Calculated properties

PbSnO2, sheet, uniaxial strain of +2% in the sheet plane, transverse to the shortest primitive vector, no Poisson relaxation by optB88-vdW -> electron affinity 2.6 eV
La2Ni4Zn3Ge3 (P6/mmm), -2.4% biaxial strain parallel to (0001) by DFT-PBEsol -> lattice constant a 5.154 Å, unit cell dimension c 8.115 Å, crystallographic density Dx 8.242 g/cm^3, ⟨dNN⟩ 2.588 Å, minimum distance from Zn to its nearest neighbors 2.530 Å, d_max from Zn to its first coordination shell 2.577 Å